Simulation summary

r²SCAN predicts that B2 MgSc (Pm-3m) has a near-Fermi-level density of states (DOS, window half-width ≈ 0.4 eV) of 0.998 states/eV per atom, a G_VRH of 33.05 GPa, a VRH Young's modulus of 81.97 GPa, an elastic stiffness constant C11 of 70.18 GPa, an elastic stiffness constant C12 of 43.72 GPa and an elastic stiffness constant C44 of 59.94 GPa.
PBEsol predicts that CdMg3S4 (R-3m) has a min. optical phonon freq. at Γ (imag. as negative) of 82.57 cm-1, a mean high-frequency relative permittivity of 6.271, a long-wavelength index of refraction (isotropic average) of 2.504 and a birefringence Δn (n_e − n_o) of -0.007.
r²SCAN predicts that AuAsTe4 (C2/m) (-0.75% uniaxial strain along [100]) has a near-Fermi-level density of states (DOS, window half-width ≈ 0.2 eV) of 0.473 states/eV per atom, a strain energy E_s of 0.186 meV/atom and a uniaxial stress (+ tensile, − compressive) of -0.302 GPa.
mBEEF gives hexagonal C1 In1 Mo2 (No. 187) a formation energy per atom of 0.1 eV atom⁻¹.
PET-OMAD-S (machine-learned potential) predicts that cubic Al1 O1 Y3 (No. 221) has a G_VRH of 55.35 GPa, a VRH Young's modulus of 135.9 GPa, an elastic stiffness constant C11 of 153.3 GPa, an elastic stiffness constant C12 of 48.19 GPa, an elastic stiffness constant C44 of 57.30 GPa and a ν (Hill average) of 0.228.
HSE06 predicts that Cd4Zn4S7Se (P3m1) (on the lattice of Mg4Zn4S7Se) has a calculated E_g^dir of 1.935 eV.
PBEsol predicts that trigonal As4 In6 P1 Sb1 (No. 156) has a formation energy per atom of -0.1 eV atom⁻¹.
PBEsol predicts that infinite-layer CaCuO₂ has a min. optical phonon freq. at Γ (imag. as negative) of 120.5 cm-1.
r²SCAN predicts that orthorhombic ordered Hf₀.₅Ti₀.₅W₃ (No. 65) has a bulk resistivity at room temperature of 10 micro-ohm cm.
r²SCAN gives trigonal As2 Ga3 P1 (No. 156) (uniaxial [0001] strain of +1.5%) a strain energy E_s of 2.144 meV/atom and a uniaxial stress (+ tensile, − compressive) of 2.256 GPa.
PBEsol gives monoclinic Ge3 Si1 Ti1 W1 (No. 8) an aggregate compressional wave velocity V_P of 6.085 km/s, a polycrystalline shear wave velocity of 3.795 km/s and a θ_D from elastic constants of 507.0 K.
PBEsol predicts that monoclinic Ag1 Au1 Ba1 F6 (No. 5) has an average volume per atom of 17 Å³ per atom.
PBEsol predicts that orthorhombic Al3 Co3 Li3 Nb1 V2 (No. 44) has a compression modulus of 152 GPa.
PBEsol predicts that tetragonal Pb4 S3 Se2 Zn1 (No. 107) (remark: without LO-TO splitting) has a top zone-centre optical mode of 242 cm-1.
MACE-MPA-0+D3(BJ) (machine-learned potential) gives monoclinic In2 N4 Sn1 Zn1 (No. 6) (remark: without LO-TO splitting) a top zone-centre optical mode of 608 cm-1.
r²SCAN gives rhombohedral Ba2 La4 O7 S1 (No. 160) an average volume per atom of 22 Å³ per atom.